Compound	Symmetry	System	expt.	Method	Vacuum work function [eV]
HfZr4C4	P-1	(100) surface	-	r²SCAN	3.4
(100)-oriented Al2 Ni1 surface	#139	no spin	-	r²SCAN	4.6
(210)-oriented Rh1 Ta3 surface	#223	-	-	r²SCAN	4.2
(0001)-oriented rhombohedral Bi surface	#166	-	Bi (R-3m): work function = 4.4 eV (average over several experimental determinations)	r²SCAN+D4	4.1
Nb8Rh	R-3	(01-12) surface	-	r²SCAN	3.9
Cu2MnSn	Fm-3m	(100) surface	-	r²SCAN	4.3
(102)-oriented La3 Nd2 Sn4 surface	#14	-	-	r²SCAN+rVV10	3.4
(001)-oriented Pd1 Sc1 Zn1 surface	#63	-	-	r²SCAN	4.0
(1-11)-oriented Al12 Fe7 surface	#2	-	-	r²SCAN	4.3
(11-21)-oriented Al5 Li1 surface	#191	-	-	r²SCAN+rVV10	4.2
(210)-oriented β-MnNi surface	-	-	-	r²SCAN	4.2
Mo2RuB2	Pnnm	(100) surface	-	r²SCAN	4.5
Sc3ReO	C2/m	(10-2) surface	-	r²SCAN	3.1
Re3Fe2Si3	P63/mcm	(21-30) surface	-	r²SCAN	4.8
(001)-oriented Ge1 Mg1 Ru1 surface	#62	-	-	r²SCAN+rVV10	4.0
(130)-oriented O1 Si1 Ti3 surface	#63	-	-	r²SCAN	3.9
(10-10)-oriented C1 Ga2 Mo2 surface	#194	-	-	r²SCAN	4.2
(110)-oriented Si4 Ta1 Zr5 surface	#83	-	-	r²SCAN+rVV10	4.1
(100)-oriented Sn4 Y5 surface	#64	-	-	r²SCAN	4.6
ThNbC2	R-3m	(10-14) surface	-	r²SCAN	2.7
(015)-oriented Co1 Ni2 surface	#71	-	-	r²SCAN	4.7
(001)-oriented Pd4 Y2 Zn3 surface	#64	-	-	r²SCAN	3.7
(10-14)-oriented Ag1 P1 Sn2 surface	#166	-	-	r²SCAN	4.2
(02-21)-oriented rhombohedral Hg surface	-	-	Hg (solid, R-3m): work function = 4.49 eV	r²SCAN+rVV10	4.4